Relaxed structures from a DFT study of these cases, among others:
- the reaction 1/2 N2(g) → N(surface) on initially bare Ru(0001), after adsorbing 1.3 N per nm²
- the reaction N(g) → N(surface) on initially bare Ru(0001), after adsorbing 1.3 N per nm²
- the reaction NH3(g) → N(surface) + 3/2 H2(g) on initially bare Ru(0001), after adsorbing 1.3 N per nm²
- the removal of one surface atom as Ru(g) on initially bare Ru(0001), after adsorbing 1.3 N per nm²
- the removal of one surface atom as Ru(g) on bare Ru(0001)
- the reaction 1/2 N2(g) → N(surface) on initially bare Ru(0001), after adsorbing 4.0 N per nm²
- the reaction N(g) → N(surface) on initially bare Ru(0001), after adsorbing 4.0 N per nm²
- the reaction NH3(g) → N(surface) + 3/2 H2(g) on initially bare Ru(0001), after adsorbing 4.0 N per nm²

They can include metastable forms and reference structures, such as a clean host or a free molecule. Learned potentials proposed many of the starting structures, and made any amorphous part.

The surface at one coverage (NRu60), relaxed in r2SCAN+rVV10 with the first 24 atoms held:
61
Lattice="9.3427 0 0 -4.6713 8.091 0 0 0 28" pbc="T T F"
Ru 3.114 0 2
Ru 7.786 0 2
Ru 0.779 1.349 2
Ru 5.45 1.349 2
Ru -1.557 2.697 2
Ru 3.114 2.697 2
Ru 0.779 4.045 2
Ru 5.45 4.045 2
Ru -1.557 5.394 2
Ru 3.114 5.394 2
Ru -3.893 6.742 2
Ru 0.779 6.742 2
Ru 1.557 0 4.126
Ru 6.229 0 4.126
Ru -0.779 1.349 4.126
Ru 3.893 1.349 4.126
Ru 1.557 2.697 4.126
Ru 6.229 2.697 4.126
Ru -0.779 4.045 4.126
Ru 3.893 4.045 4.126
Ru -3.114 5.394 4.126
Ru 1.557 5.394 4.126
Ru -0.779 6.742 4.126
Ru 3.893 6.742 4.126
Ru 7.786 0.001 6.239
Ru 3.115 2.696 6.24
Ru -1.558 5.394 6.24
Ru 5.453 1.344 6.254
Ru 0.782 1.353 6.254
Ru -1.555 2.703 6.254
Ru 0.778 4.045 6.251
Ru 5.444 4.045 6.255
Ru 3.115 5.394 6.251
Ru 0.778 6.743 6.251
Ru 5.444 6.743 6.254
Ru -1.555 8.086 6.255
Ru 1.557 5.394 8.345
Ru 1.557 0 8.394
Ru 3.896 1.343 8.393
Ru -0.776 1.353 8.393
Ru 1.555 2.703 8.409
Ru 6.229 2.697 8.394
Ru -0.773 4.047 8.409
Ru 3.889 4.05 8.408
Ru 6.223 5.394 8.393
Ru -0.773 6.741 8.408
Ru 3.889 6.738 8.408
Ru 1.555 8.085 8.408
Ru 7.825 0.068 10.436
Ru 3.155 2.629 10.437
Ru -1.636 5.395 10.437
Ru 5.445 1.337 10.452
Ru 0.775 1.362 10.452
Ru -1.544 2.7 10.451
Ru 0.735 3.97 10.51
Ru 5.441 4.055 10.452
Ru 3.203 5.394 10.509
Ru 5.442 6.733 10.452
Ru 0.734 6.82 10.509
Ru -1.544 8.088 10.452
N 1.559 5.397 11.482

The surface at one coverage (N3Ru60), relaxed in r2SCAN+rVV10 with the first 24 atoms held:
63
Lattice="9.3427 0 0 -4.6713 8.091 0 0 0 28" pbc="T T F"
Ru 3.114 0 2
Ru 7.786 0 2
Ru 0.779 1.349 2
Ru 5.45 1.349 2
Ru -1.557 2.697 2
Ru 3.114 2.697 2
Ru 0.779 4.045 2
Ru 5.45 4.045 2
Ru -1.557 5.394 2
Ru 3.114 5.394 2
Ru -3.893 6.742 2
Ru 0.779 6.742 2
Ru 1.557 0 4.126
Ru 6.229 0 4.126
Ru -0.779 1.349 4.126
Ru 3.893 1.349 4.126
Ru 1.557 2.697 4.126
Ru 6.229 2.697 4.126
Ru -0.779 4.045 4.126
Ru 3.893 4.045 4.126
Ru -3.114 5.394 4.126
Ru 1.557 5.394 4.126
Ru -0.779 6.742 4.126
Ru 3.893 6.742 4.126
Ru 7.786 0.001 6.202
Ru 3.115 2.698 6.202
Ru -1.557 5.395 6.202
Ru 3.121 -0.001 6.256
Ru 5.446 1.342 6.256
Ru 0.775 1.354 6.256
Ru -1.551 2.696 6.256
Ru 0.775 4.039 6.256
Ru 5.446 4.051 6.256
Ru 3.121 5.393 6.256
Ru 0.775 6.748 6.256
Ru 5.446 6.736 6.256
Ru 1.557 -0.001 8.35
Ru 6.222 -0.001 8.421
Ru 3.896 1.342 8.421
Ru -0.775 1.355 8.421
Ru 1.55 2.696 8.421
Ru 6.228 2.696 8.35
Ru -0.776 4.039 8.421
Ru 3.896 4.052 8.421
Ru 1.557 5.393 8.35
Ru 6.221 5.393 8.421
Ru -0.775 6.749 8.421
Ru 3.896 6.736 8.421
Ru 7.786 0 10.427
Ru 3.114 2.697 10.427
Ru -1.557 5.394 10.427
Ru 3.188 0 10.508
Ru 5.414 1.285 10.508
Ru 0.742 1.412 10.508
Ru -1.484 2.697 10.508
Ru 0.742 3.982 10.508
Ru 5.413 4.109 10.508
Ru 3.188 5.394 10.508
Ru 5.414 6.679 10.508
Ru 0.742 6.806 10.508
N 1.558 0.001 11.53
N 6.229 2.698 11.53
N 1.558 5.395 11.53

The surface at one coverage (N4Ru60), relaxed in r2SCAN+rVV10 with the first 24 atoms held:
64
Lattice="9.3427 0 0 -4.6713 8.091 0 0 0 28" pbc="T T F"
Ru 3.114 0 2
Ru 7.786 0 2
Ru 0.779 1.349 2
Ru 5.45 1.349 2
Ru -1.557 2.697 2
Ru 3.114 2.697 2
Ru 0.779 4.045 2
Ru 5.45 4.045 2
Ru -1.557 5.394 2
Ru 3.114 5.394 2
Ru -3.893 6.742 2
Ru 0.779 6.742 2
Ru 1.557 0 4.126
Ru 6.229 0 4.126
Ru -0.779 1.349 4.126
Ru 3.893 1.349 4.126
Ru 1.557 2.697 4.126
Ru 6.229 2.697 4.126
Ru -0.779 4.045 4.126
Ru 3.893 4.045 4.126
Ru -3.114 5.394 4.126
Ru 1.557 5.394 4.126
Ru -0.779 6.742 4.126
Ru 3.893 6.742 4.126
Ru 3.114 0.002 6.235
Ru 7.785 0.002 6.235
Ru 0.778 1.347 6.235
Ru 5.449 1.347 6.235
Ru -1.555 2.698 6.235
Ru 3.117 2.698 6.234
Ru 0.778 4.048 6.234
Ru 5.449 4.048 6.234
Ru -1.558 5.393 6.235
Ru 3.114 5.393 6.235
Ru -3.89 6.743 6.235
Ru 0.781 6.743 6.234
Ru 1.557 0 8.422
Ru 6.229 0 8.422
Ru -0.779 1.349 8.422
Ru 3.893 1.349 8.422
Ru 1.557 2.697 8.36
Ru 6.229 2.697 8.36
Ru -0.778 4.046 8.422
Ru 3.893 4.046 8.422
Ru -3.114 5.394 8.422
Ru 1.557 5.394 8.422
Ru -0.778 6.743 8.36
Ru 3.893 6.743 8.36
Ru 3.102 0.022 10.495
Ru 7.774 0.022 10.495
Ru 0.766 1.326 10.496
Ru 5.437 1.326 10.496
Ru -1.532 2.698 10.495
Ru 3.14 2.698 10.495
Ru 0.767 4.068 10.495
Ru 5.438 4.068 10.495
Ru -1.57 5.372 10.496
Ru 3.101 5.372 10.496
Ru -3.868 6.744 10.495
Ru 0.804 6.744 10.495
N 1.557 2.697 11.555
N 6.229 2.697 11.555
N -0.778 6.743 11.555
N 3.893 6.743 11.555

The surface at one coverage (N6Ru60), relaxed in r2SCAN+rVV10 with the first 24 atoms held:
66
Lattice="9.3427 0 0 -4.6713 8.091 0 0 0 28" pbc="T T F"
Ru 3.114 0 2
Ru 7.786 0 2
Ru 0.779 1.349 2
Ru 5.45 1.349 2
Ru -1.557 2.697 2
Ru 3.114 2.697 2
Ru 0.779 4.045 2
Ru 5.45 4.045 2
Ru -1.557 5.394 2
Ru 3.114 5.394 2
Ru -3.893 6.742 2
Ru 0.779 6.742 2
Ru 1.557 0 4.126
Ru 6.229 0 4.126
Ru -0.779 1.349 4.126
Ru 3.893 1.349 4.126
Ru 1.557 2.697 4.126
Ru 6.229 2.697 4.126
Ru -0.779 4.045 4.126
Ru 3.893 4.045 4.126
Ru -3.114 5.394 4.126
Ru 1.557 5.394 4.126
Ru -0.779 6.742 4.126
Ru 3.893 6.742 4.126
Ru 7.774 0.001 6.234
Ru 0.777 1.345 6.224
Ru 5.456 1.339 6.234
Ru 3.119 2.699 6.223
Ru 0.775 4.05 6.223
Ru 5.447 4.042 6.224
Ru -1.552 5.394 6.223
Ru -3.894 6.748 6.223
Ru 0.785 6.753 6.235
Ru 3.113 0 6.253
Ru -1.557 2.697 6.252
Ru 3.114 5.393 6.252
Ru 1.557 0.001 8.415
Ru 3.889 1.34 8.378
Ru -0.784 1.357 8.378
Ru 1.557 2.698 8.357
Ru 6.238 2.696 8.378
Ru -0.779 4.045 8.414
Ru 3.893 4.046 8.415
Ru -3.114 5.395 8.357
Ru 1.566 5.396 8.378
Ru 3.888 6.735 8.378
Ru -0.782 6.751 8.379
Ru 6.228 0 8.476
Ru 3.065 0 10.543
Ru 0.824 1.384 10.484
Ru -1.532 2.739 10.543
Ru 3.062 2.72 10.484
Ru 0.786 3.988 10.484
Ru 5.458 4.103 10.484
Ru -1.61 5.371 10.484
Ru 3.139 5.351 10.543
Ru -3.847 6.708 10.484
Ru 7.805 0 10.582
Ru 5.44 1.365 10.582
Ru 0.769 6.726 10.582
N -0.656 1.399 11.625
N 3.787 1.43 11.625
N 6.211 2.829 11.624
N 1.541 5.262 11.624
N -0.885 6.662 11.624
N 4.016 6.691 11.624

The surface at one coverage (N9Ru60), relaxed in r2SCAN+rVV10 with the first 24 atoms held:
69
Lattice="9.3427 0 0 -4.6713 8.091 0 0 0 28" pbc="T T F"
Ru 3.114 0 2
Ru 7.786 0 2
Ru 0.779 1.349 2
Ru 5.45 1.349 2
Ru -1.557 2.697 2
Ru 3.114 2.697 2
Ru 0.779 4.045 2
Ru 5.45 4.045 2
Ru -1.557 5.394 2
Ru 3.114 5.394 2
Ru -3.893 6.742 2
Ru 0.779 6.742 2
Ru 1.557 0 4.126
Ru 6.229 0 4.126
Ru -0.779 1.349 4.126
Ru 3.893 1.349 4.126
Ru 1.557 2.697 4.126
Ru 6.229 2.697 4.126
Ru -0.779 4.045 4.126
Ru 3.893 4.045 4.126
Ru -3.114 5.394 4.126
Ru 1.557 5.394 4.126
Ru -0.779 6.742 4.126
Ru 3.893 6.742 4.126
Ru 3.109 0 6.228
Ru 0.782 1.344 6.228
Ru 5.449 1.345 6.236
Ru -1.547 2.697 6.242
Ru 0.776 4.043 6.236
Ru 5.454 4.052 6.222
Ru 3.118 5.401 6.222
Ru 0.773 6.751 6.242
Ru 3.113 2.695 6.261
Ru -1.558 5.391 6.263
Ru 5.447 6.738 6.253
Ru 3.112 8.089 6.263
Ru 6.263 0.008 8.435
Ru 8.507 1.347 8.399
Ru 3.932 1.404 8.396
Ru 6.239 2.707 8.352
Ru 1.585 2.758 8.396
Ru 3.893 4.045 8.408
Ru -0.789 4.079 8.435
Ru 1.56 5.408 8.352
Ru 6.228 5.387 8.389
Ru -0.751 6.692 8.399
Ru 3.888 6.739 8.389
Ru -3.154 8.022 8.426
N 3.139 0.008 9.494
N 0.773 1.374 9.494
Ru 5.532 1.41 10.504
Ru 7.696 2.749 10.545
Ru 5.459 4.006 10.483
Ru 0.791 4.147 10.504
Ru 3.075 5.382 10.483
Ru 0.868 6.691 10.545
Ru 7.696 0.025 10.643
Ru 3.17 2.794 10.636
Ru -1.491 5.329 10.643
Ru 5.437 6.721 10.786
Ru 0.715 1.36 11.435
Ru -1.515 8.042 11.435
N 6.238 5.146 11.699
N 3.673 6.626 11.699
N 8.131 1.497 11.85
N 4.171 1.567 11.762
N 1.607 3.047 11.762
N -0.434 6.442 11.85
N -3.223 7.903 12.25

The surface at one coverage (N12Ru60), relaxed in r2SCAN+rVV10 with the first 24 atoms held:
72
Lattice="9.3427 0 0 -4.6713 8.091 0 0 0 28" pbc="T T F"
Ru 3.114 0 2
Ru 7.786 0 2
Ru 0.779 1.349 2
Ru 5.45 1.349 2
Ru -1.557 2.697 2
Ru 3.114 2.697 2
Ru 0.779 4.045 2
Ru 5.45 4.045 2
Ru -1.557 5.394 2
Ru 3.114 5.394 2
Ru -3.893 6.742 2
Ru 0.779 6.742 2
Ru 1.557 0 4.126
Ru 6.229 0 4.126
Ru -0.779 1.349 4.126
Ru 3.893 1.349 4.126
Ru 1.557 2.697 4.126
Ru 6.229 2.697 4.126
Ru -0.779 4.045 4.126
Ru 3.893 4.045 4.126
Ru -3.114 5.394 4.126
Ru 1.557 5.394 4.126
Ru -0.779 6.742 4.126
Ru 3.893 6.742 4.126
Ru 5.457 1.344 6.228
Ru 0.785 1.351 6.239
Ru 3.109 2.707 6.223
Ru -1.565 5.393 6.24
Ru 5.444 6.737 6.227
Ru -1.558 8.09 6.229
Ru 7.796 0 6.285
Ru -1.551 2.691 6.255
Ru 5.447 4.043 6.269
Ru 0.785 4.058 6.251
Ru 3.115 5.406 6.269
Ru 0.785 6.749 6.255
Ru -0.798 4.054 8.334
Ru 3.874 1.355 8.392
Ru 8.53 1.385 8.42
Ru 6.271 2.736 8.43
Ru 1.537 2.768 8.434
Ru 3.917 4.095 8.41
Ru 1.583 5.369 8.443
Ru 6.222 5.365 8.391
Ru -0.828 6.696 8.427
Ru 3.891 6.728 8.427
Ru -3.14 8.036 8.424
Ru 6.305 0.018 8.464
N 0.77 1.349 9.539
N 0.769 6.735 9.539
N 5.445 1.386 9.566
N 3.126 2.756 9.589
N -1.569 8.082 9.62
Ru 7.738 2.714 10.642
Ru 0.666 4.011 10.63
Ru 5.506 4.176 10.622
Ru -1.582 5.261 10.594
Ru 5.419 6.726 10.568
Ru 3.113 5.572 10.716
Ru 7.744 0.054 10.838
Ru 0.697 1.363 11.435
Ru 0.777 6.622 11.432
Ru 5.479 1.435 11.495
Ru 3.076 2.906 11.529
Ru -1.572 7.968 11.575
N 4.17 4.483 11.898
N 7.237 1.558 12.072
N -0.965 6.187 12.128
N 2.509 6.787 12.125
N -3.5 7.708 12.078
N 1.21 3.064 12.154
N 3.869 1.391 12.455

The surface at one coverage (N12Ru60), relaxed in r2SCAN+rVV10 with the first 24 atoms held:
72
Lattice="9.3427 0 0 -4.6713 8.091 0 0 0 28" pbc="T T F"
Ru 3.114 0 2
Ru 7.786 0 2
Ru 0.779 1.349 2
Ru 5.45 1.349 2
Ru -1.557 2.697 2
Ru 3.114 2.697 2
Ru 0.779 4.045 2
Ru 5.45 4.045 2
Ru -1.557 5.394 2
Ru 3.114 5.394 2
Ru -3.893 6.742 2
Ru 0.779 6.742 2
Ru 1.557 0 4.126
Ru 6.229 0 4.126
Ru -0.779 1.349 4.126
Ru 3.893 1.349 4.126
Ru 1.557 2.697 4.126
Ru 6.229 2.697 4.126
Ru -0.779 4.045 4.126
Ru 3.893 4.045 4.126
Ru -3.114 5.394 4.126
Ru 1.557 5.394 4.126
Ru -0.779 6.742 4.126
Ru 3.893 6.742 4.126
Ru 7.805 0 6.219
Ru 5.453 1.364 6.217
Ru 3.106 2.703 6.215
Ru 7.785 2.687 6.246
Ru 0.772 6.72 6.237
Ru -1.56 8.079 6.226
Ru 0.783 1.343 6.295
Ru 0.792 4.045 6.25
Ru 5.446 4.044 6.266
Ru -1.565 5.39 6.257
Ru 3.113 5.401 6.28
Ru -3.894 6.752 6.253
Ru 6.22 0.012 8.35
Ru 3.883 1.35 8.372
Ru 1.496 2.724 8.421
Ru 6.261 2.734 8.431
Ru -0.778 4.038 8.353
Ru 3.921 4.075 8.407
Ru 6.211 5.373 8.41
Ru -0.816 6.7 8.44
Ru 3.91 6.708 8.434
Ru -0.747 1.397 8.461
Ru 1.58 5.352 8.46
Ru -3.15 8.082 8.468
N 3.09 2.727 9.541
N 3.102 0.008 9.608
N 7.775 0.009 9.554
N 5.457 1.381 9.577
N 0.802 6.734 9.564
Ru -1.588 2.786 10.634
Ru 0.64 4.048 10.612
Ru 5.478 4.133 10.606
Ru -1.622 5.26 10.599
Ru 5.394 6.71 10.598
Ru 0.672 1.334 10.756
Ru 3.117 5.505 10.802
Ru 7.759 0.046 11.467
Ru 5.473 1.479 11.525
Ru 3.049 2.89 11.472
Ru 0.757 6.609 11.472
Ru -1.603 8.057 11.558
N 1.155 2.801 11.886
N 4.192 4.375 11.948
N -3.557 7.917 11.927
N -1.014 6.259 12.088
N 7.223 1.792 12.16
N 2.445 6.539 12.308
N 3.9 1.414 12.498
